First-principles data

Calculations on Sr7MnTaW7O32 (space group P1) with r2SCAN+U+rVV10 yield a density of 6.58 g/cm³ and an energy above competing phases of 55 meV/atom.
Calculations on KCu3Zr2O6 (space group C2/m) with r²SCAN yield a shear modulus of 37 GPa and a Young's modulus of 102 GPa.
With HSE06, we obtain for KHTeO3 (space group P21/c) a calculated band gap of 3.65 eV.
Calculations on MoSb2O6(SO4)2 (space group R-3) with HSE06 yield a calculated least direct gap of 3.73 eV and a calculated band gap with spin-orbit coupling of 3.50 eV.
Calculations on InN (space group F-43m) with r²SCAN yield a formation energy of -0.09 eV/atom. Experimentally, InN (P63mc) has a formation enthalpy of -4.8 kcal/mol (298 K).
With r2SCAN+rVV10, we obtain for the (0001) surface of Sb2SeS2 (space group R-3m) an ionization potential of 5.91 eV.
Calculations on ReN2H (space group P3m1) with r2SCAN+rVV10 yield a volume of 8.8 Å³/atom.
With r²SCAN, we obtain for LiCd2AlSiP4 (space group C2) a density of 3.75 g/cm³, an energy above competing phases of 52 meV/atom and a cohesive energy of 3.27 eV/atom.
Calculations on ZnAl31As31Po (space group R3m) with r2SCANh yield a volume of 23.0 Å³/atom.
With optB86b-vdW, we obtain for AuSb16F47 (space group P1) a volume of 16.4 Å³/atom.
Calculations on Ga7AlSb8 (space group F-43m) with derived from HSE06, and from the study of doping limits (r2SCAN+rVV10, against HSE06's band edges) yield a span between the two doping limits of 1.84 eV.
With r2SCAN+U, we obtain for WSiO5 (space group P4/n) a bulk modulus of 52 GPa.
With r2SCAN+rVV10, we obtain for Na6Ba2SrTe6 (space group P-3m1) a shear modulus of 15 GPa and a Young's modulus of 38 GPa.
With GGA-PBEsol, we obtain for RbY4Ge5 (space group Cmcm) a density of 5.10 g/cm³, an energy above competing phases of 41 meV/atom and a states at Fermi level of 0.55 per eV per atom.
With DD-r2SCANH with spin-orbit coupling, we obtain for YInSe3 (space group Cmc21) an excess of the least direct gap over the band gap by DD-r2SCANH of 0.00 eV.
With r²SCAN, we obtain for BaSrGe3 (space group Cmcm) a magnetic moment of 0.00 μB/atom.